Simulation summary

[scalar-relativistic r2SCAN] an isolated pair of neutral Ne and Ba atoms, lowest electronic state found, spin-unrestricted (remark: the basis may hold a barely bound electron too tightly): net number of unpaired spins (0.35 Å apart) = 0.00
[r2SCAN + T-matrix and Boltzmann transport] 3C-SiC [F-43m], H on C's site, charge +1, H relaxed off the site, like an interstitial beside a vacancy, no free-carrier scattering (remark: this method missed its lab check on dopants that give free carriers; the defect's scattering is probably a little low; may not be converged in the phonon mesh): threshold defect concentration (lowering the lattice thermal conductivity at 300 K by 10%) = 2.5e+18 cm⁻³, threshold defect concentration (lowering the lattice thermal conductivity at 300 K by 50%) = 4.3e+19 cm⁻³
[DLPNO-CCSD(T)/CBS//B3LYP-D4 plus ωB97M-V/SMD solvation with no outer waters] complexation equilibrium [TiCl5(H2O)]⁻(aq) + Cl⁻(aq) ⇌ [TiCl6]²⁻(aq) + H2O (remark: the same calculation in ωB97M-V/SMD missed its lab check; the method's mean absolute error on like measurements is 9.5 log units): log10 of the binding constant at 25 °C = 3.7
[r2SCAN+rVV10] antipolar o-Hf0.5Zr0.5O2 (Pbca) with Si substituted at 6.25% of the cation sites, on a (001) polar-phase template at -1% epitaxial strain, in its own energetically favored orientation, one Hf15Zr15Si2O64 quasirandom configuration: mean Bader charge of Si = 3.27 e, mean Bader charge of Hf = 2.73 e, mean Bader charge of Zr = 2.69 e, mean Bader charge of O = -1.37 e
[transition-state theory with Eckart tunneling on ωB97M-V//ωB97X-D3(BJ)] the gas-phase reaction HfI4 + HOSiH2OSiH2OH → Hf(OSiH2OSiH2OH)I3 + HI, second reactant: a molecular model of a pair of neighbouring silanols; surface modeled: silica (remark: not checked against measurements; a proton relay through the neighboring OH wasn't searched, and can be far lower; another of the model's groups binds in the highest saddle, which may lie too low; overstated, as the saddle lies below the reactants): log10 of the reaction probability per collision (100 °C, high-pressure limit) = 0.0, log10 of the reaction probability per collision (200 °C, high-pressure limit) = -0.5, log10 of the reaction probability per collision (300 °C, high-pressure limit) = -1.5, log10 of the reaction probability per collision (400 °C, high-pressure limit) = -2.2
[DFT (LDA)] Al,Y-codoped polar orthorhombic (Pca2_1) ZrO2 with Al on 3.12% and Y on 3.12% of the cation sites and compensating vacancies on 1.56% of the O sites, stress-free, one SQS (Zr30AlYO63), homogeneous switching, polar layers become spacers and spacers become polar (remark: the same calculation in r2SCAN+rVV10 missed its lab check; real films switch at far lower fields): intrinsic coercive field from the path's steepest slope (forward) = 8.7 MV/cm, intrinsic coercive field from the path's steepest slope (backward) = 6.2 MV/cm
[LAK on r2SCAN geometries] amorphous InGaZnO4 cooled from the melt at 3 K/ps, O atom (bonded to 3 Ga at 1.86 to 2.05 Å), pristine structure from quench run 5 (remark: such values missed their lab check; a learned potential made the glass): quadrupole coupling C_Q of ¹⁷O = 3.15 MHz
[DD-PBE0 on r2SCAN geometries] an extra Ru atom in organosilicate glass (SiCOH) with two methyl groups to three Si, charge 0, mean over cells (remark: not checked against measurements; the glass is a bond-switching model; a saddle is unconfirmed; a lower path may be missing; an electronic state is unsure): barrier to migrate 10 Å from its lowest site = 3.53 eV
[r2SCAN-D4//PBE0-D3(BJ)] gas-phase reaction SrEt2 → SrEt + Et (remark: not checked against measurements): bond dissociation enthalpy at 298 K = 156.8 kJ/mol
[transition-state theory on HSE06-D3(BJ)//r2SCAN+rVV10] GaN(000-1)-(2×2)-Ga_ad, clean surface, reaction H2(g) → H* + H* (dissociative adsorption; H goes to the N rest atom and H to the Ga adatom) at an adatom and the nearest rest atom (bare Ga and bare N), slab model with a 1.05 nm² lateral cell (remark: r2SCAN+rVV10 missed its lab check on barriers): log10 of the rate of crossing the barrier in s⁻¹ (from the gas at 1 Torr, per free site, 700 °C) = 2.6, log10 of the rate of crossing the barrier in s⁻¹ (from the gas at 1 Torr, per free site, 900 °C) = 2.8, log10 of the rate of crossing the barrier in s⁻¹ (from the gas at 1 Torr, per free site, 1100 °C) = 3.0
[transition-state theory on rev-vdW-DF2//r2SCAN+rVV10] bare Ru(0001), bis(cyclopentadienyl)cobalt adsorbed, 1.01 nm² cell (remark: this method missed its lab check on desorption): Arrhenius activation energy of molecular desorption (250 °C) = 1.62 eV, log10 of the rate constant of molecular desorption in s⁻¹ (150 °C) = -2.4, log10 of the rate constant of molecular desorption in s⁻¹ (250 °C) = 1.3, log10 of the rate constant of molecular desorption in s⁻¹ (350 °C) = 3.8, log10 of the rate constant of molecular desorption in s⁻¹ (450 °C) = 5.5
[r2SCAN+rVV10 with its own Born charges and ε∞] rutile-based superlattice of TiO2 and SnO2 layered parallel to the (001) plane, 2 then 2 cation planes per repeat, cell relaxed to zero stress and then held fixed, P-421m symmetry, axes referred to ideal rutile with a ≤ b, one domain, 0 K (remark: this method missed its lab check; undoped rutile TiO2 comes out much too soft): static permittivity along a = 72.5, static permittivity along b = 72.5, static permittivity along c = 19.7
[hybrid DFT (HSE06)] wurtzite cadmium selenide [P63mc, #186], Fe replacing Cd (FeCd) (remark: this method missed its lab check): highest stable charge = 1 e, lowest stable charge = 0.00 e
[r2SCAN+rVV10] free-standing (100) slab of tetragonal (P42/nmc) HfO2 with 8 cation layers, indexed to lattice parameters 3.6, 3.6 and 5.2 Å, peroxo groups on both faces, from 3 added O per 37 Å² cell on each (remark: not checked against measurements; it may have no barrier to the lower form; only metastable; the k-mesh can miss a band edge): electron affinity (from the bulk band edge, face with the higher vacuum level) = 3.88 eV, electron affinity (from the bulk band edge, face with the lower vacuum level) = 3.48 eV
[hybrid DFT (HSE06)] Hf on Zn's site with added H near the interface of amorphous HfO2 on amorphous InGaZn4O7, 2.1 Å into the amorphous InGaZn4O7 from interface 1 (remark: one site in one model; not checked against measurements): passivation reaction energy (negative if exothermic) exchanging atoms with H2 molecules (Fermi level at mid-gap of amorphous InGaZn4O7) = -1.92 eV
[ωB97M-V with measured sublimation enthalpies and rev-vdW-DF2's formation energy of the solid] reaction MoCl4(g) + 4 SiH3N(CH3)2(g) → MoSi2(s) + 4 HN(CH3)2(g) + 2 SiCl2(g) + 4 H2(g) (remark: this method missed its lab check): reaction enthalpy at 298 K = -1.22 eV
[r2SCAN+rVV10//rev-vdW-DF2] surface reaction TiI2* → TiI* + I* on the Al-terminated γ-TiAl(110) surface (remark: the same calculation in rev-vdW-DF2 missed its lab check; the energy of spin polarization is rev-vdW-DF2's; the slab's lower magnetic state isn't used): activation barrier from the adsorbed reactant = 0.85 eV
[DFT (r2SCAN)] fcc Ir(111) / ≈10 Å melt-quenched a-W2C / fcc Ir(111), mean of 3 small samples, listed from the bottom up, close-packed rows parallel, the two leads aligned (remark: this method missed its lab check; a learned potential made the glass): rigid work of separation (at the weakest rigid cut) = 4.16 J/m², relaxed work of separation (at the weakest rigid cut) = 3.95 J/m²
[transition-state theory on ωB97M-V//r2SCAN+rVV10] (110) face of silicon in which every outermost atom carries one hydrogen atom, BCl3 adsorbed, 1.25 nm² of surface per supercell (remark: not checked against measurements): log10 of the rate constant of molecular desorption in s⁻¹ (150 °C) = 12.6
[ωB97M-V/SMD//B3LYP-D4 with no outer waters] [Ga(C2H3O2)(OH)(H2O)4]⁺ in aqueous solution, octahedral, singlet, ligand bound by 1 carboxyl O; ligand, in any protonation state: acetate: HOMO energy = -10.701 eV, LUMO energy (may be a diffuse state) = 0.374 eV, continuum solvation energy = -353.6 kJ/mol, dipole moment (about the center of mass) = 10.79 D
[r2SCAN+rVV10 on rescaled r2SCAN geometries] cubic tungsten [Im-3m, #229], F at an interstitial site (F(i)), F2 partial pressure of 1 bar, provided no compound precipitates (remark: not checked against measurements): log10 of the solubility in F atoms per host atom (100 °C) = -42.9, log10 of the solubility in F atoms per host atom (400 °C) = -25.6, log10 of the solubility in F atoms per host atom (800 °C) = -17.5
[r2SCAN with HSE06 band edges] zinc-blende boron phosphide [F-43m, #216], Ti at an interstitial site (Ti(i)) (remark: a lower state may be missing; less sure for a partly filled d or f shell): transition level above valence band (+2/+1) = 0.42 eV, transition level below conduction band (+2/+1) = 1.54 eV, transition level above valence band (+1/0) = 1.35 eV, transition level below conduction band (+1/0) = 0.61 eV, transition level above valence band (0/-1) = 1.74 eV, transition level below conduction band (0/-1) = 0.22 eV
[rev-vdW-DF2//r2SCAN+rVV10] amorphous Si3N4 with 4.3 NH2 and 4.3 NH per nm², reaction N-[C3H7Cl2Si]* + HfCl4 → N-HfCl3* + [C3H7Cl2Si]Cl at a full inhibitor layer of trichloro(propyl)silane (bound by Si(nPr)Cl3 + H* → SiC3H7Cl2* + HCl; 2.6 per nm²), 1.16 nm² cell (remark: not checked against measurements; its edge-sharing tetrahedra may be unusually reactive; one patch of a glass that a learned potential made; the slab has a lower form): reaction energy (from the separated reactants to the adsorbed products) = 0.46 eV, reaction energy (from the separated reactants to the separated products) = 0.95 eV
[ωB97M-V//ωB97X-D3(BJ)] gaseous SiMe3(dmae), name: (2-dimethylaminoethoxy)trimethylsilane (remark: not checked against measurements): vertical ionization energy = 8.39 eV, adiabatic ionization energy = 7.37 eV
[DFT (r2SCAN)] L12 SnPd3, after r2SCAN structural relaxation: ballistic conductance per area (across the (001) plane) = 0.162 ×10¹⁵ S/m², ballistic conductance per area (across the (110) plane) = 0.166 ×10¹⁵ S/m², ballistic conductance per area (across the (111) plane) = 0.160 ×10¹⁵ S/m²
[PBEsol on r2SCAN+rVV10 geometries] TiO2 (rutile), (001) film, +1% epitaxial strain, I212121 phase, parent rutile axes a ≤ b (remark: this method missed its lab check; its symmetry isn't settled): optical permittivity along a = 7.17, optical permittivity along b = 7.17, optical permittivity along c = 8.81
[hybrid DFT (HSE06)] wurtzite zinc(II) oxide, C replacing O (CO), charge +1, spin 3/2, about C3v symmetry, nucleus: Zn with 4 O at 1.96 to 1.99 Å, 3.81 Å from the atom with the most spin, mean of 6 alike (remark: this charge is never the stable one; the isotropic part lacks core polarization): principal ⁶⁷Zn hyperfine value (smallest in size) = -0.65 MHz, principal ⁶⁷Zn hyperfine value (middle in size) = -0.83 MHz, principal ⁶⁷Zn hyperfine value (largest in size) = -0.85 MHz
[r2SCAN+rVV10] amorphous SiO2 with 4.1×10¹⁴ OH/cm², reaction O-H* + MoO2Cl2 → O-MoO2Cl* + HCl at a full inhibitor layer of (dimethylamino)trimethylsilane (bound by SiMe3(NMe2) + H* → SiC3H9* + C2H7N; 2.8 per nm²), 1.45 nm² of surface per supercell (remark: one patch of a glass that a learned potential made; the slab has a lower form): Bader charge of the reacting O atom at the transition state = -1.40 e, Bader charge of the reacting H atom at the transition state = 0.52 e, Bader charge of the reacting Mo atom at the transition state = 2.54 e, Bader charge of the reacting Cl atom at the transition state = -0.57 e
[PBEsol + Kubo-Greenwood] TiSi2 [Fddd], randomly placed interstitial C atoms, 6.2 per 100 lattice sites, atoms at rest, averaged over directions (remark: not checked against measurements; a cell changed shape, which a film might not allow): residual resistivity = 128 μΩ cm, residual resistivity per defect concentration = 21 μΩ cm per % of sites
[HSE06 on r2SCAN geometries] amorphous oxide with a metal composition of In:Ga:Zn = 5:1:6, Zn atom (bonded to 3 O and 1 H; to 4 O without the defect; 1.99 Å from the defect) at an O vacancy holding one H (charge +1; as H on metal; the missing O was bonded to 2 In and 2 Zn; nearest metals Zn at 2.0 Å, In at 2.2 Å, Zn at 2.2 Å, In at 2.3 Å and Ga at 3.7 Å) (remark: such values missed their lab check; a learned potential made the glass; the sign means little, as η is near 1): quadrupole coupling C_Q of ⁶⁷Zn = -42.7 MHz
[r2SCAN-D4//ωB97X-D3(BJ)] gaseous Hf(OH), name: hydroxohafnium (remark: not checked against measurements): vertical ionization energy = 6.48 eV, adiabatic ionization energy = 6.38 eV
[r2SCAN+rVV10//rev-vdW-DF2] the reaction RuO4* → RuO3* + O* on Al-terminated RuAl(100) precovered with 16.7 O per nm², 1.07 nm² cell (remark: the same calculation in rev-vdW-DF2 missed its lab check on clean surfaces' barriers; the layer has a lower arrangement that the search missed; the surface itself rearranges; may include the slab's own magnetism; the layer rearranges into a lower form than its reference; a reactant or product has no intact minimum): energy of the transition state relative to the gas-phase reactant = -4.46 eV